{"compound": "Zr3Tl2N2", "space_group": "R-3m", "method": "r2SCAN meta-GGA", "formation energy [eV/atom]": -1.07}
{"compound": "ZnAl2SiN4", "space_group": "I-42m", "system": "(101) surface", "method": "r2SCAN meta-GGA", "surface energy σ [J m-2]": 2.97}
{"compound": "cubic tin molybdenum oxide (SnMoO4)", "space_group": "No. 198", "method": "r2SCAN meta-GGA", "modulus of elasticity in shear [GPa]": 17, "E-modulus [GPa]": 40}
{"compound": "Rb4InHf3SbO12", "space_group": "P3m1", "method": "r2SCAN meta-GGA", "D_calc [g/cc]": 7.27, "decomposition energy ΔE_d (compound minus competing phases) [meV/atom]": 14}
{"compound": "orthorhombic potassium calcium titanium oxide (K2CaTiO4)", "space_group": "No. 57", "method": "r2SCAN+rVV10", "mean atomic volume [Å^3/atom]": 13.7}
{"compound": "rhombohedral copper aluminum fluoride (CuAlF6)", "space_group": "No. 148", "method": "r2SCAN+rVV10", "largest atom-resolved magnetic moment [Bohr magnetons]": 1.26, "volume magnetization μ_0M [T]": 0.28, "energy advantage of parallel spin alignment over the best alternative arrangement [meV per magnetic atom]": 3}
{"compound": "TlGa3(BO3)4", "space_group": "R-3c", "method": "r2SCAN+rVV10", "electron density-of-states effective mass [m₀]": 0.66, "DOS effective mass m_d* for holes [m₀]": 2.93, "minimum interband spacing to the next-higher band over near-edge electron states [eV]": 1.03, "effective electron mass m_n* in the direction of lowest mass [m₀]": 0.54, "electron effective mass in the heaviest direction [m₀]": 1.09, "abs(E_c↑ − E_c↓) [eV]": 0.00}
{"compound": "Ba2Cu5Si2", "space_group": "C2/m", "method": "r2SCAN meta-GGA", "formation energy [eV/atom]": -0.23}
{"compound": "orthorhombic BiSbSe2S2", "space_group": "No. 36", "method": "vdW-DF-cx", "energy barrier for interlayer sliding [meV Å⁻²]": 2.13}
{"compound": "AcSBr", "space_group": "P21/c", "method": "r2SCAN+rVV10", "magnetic moment per atom [Bohr magnetons per atom]": 0.00}
{"compound": "orthorhombic AlOF", "space_group": "No. 31", "method": "r2SCAN meta-GGA", "magnetic moment per atom [Bohr magnetons per atom]": 0.00}
{"compound": "orthorhombic Li4Sr4Sb3As", "space_group": "No. 26", "method": "r2SCAN meta-GGA", "calculated band gap [eV]": 1.18}